the orthorhombic NbMo(010) surface in No. 65 (6.9 Å slab) was studied in r²SCAN, where its E$_{vac}$ − E$_F$ equals 4.69 eV.
Within vdW-DF-cx, the L10 IrV(110) surface in No. 123 (7.7 Å slab) is found to have an E$_{vac}$ − E$_F$ of 4.58 eV.
Within PBEsol, the monoclinic WIrO$_4$(001) surface in No. 14 (7.8 Å slab) is found to have an E$_{vac}$ − E$_F$ of 4.88 eV.
Within PBE, a 2D slab of Fe$_2$SeS is found to have an E$_{vac}$ − E$_F$ of 4.49 eV.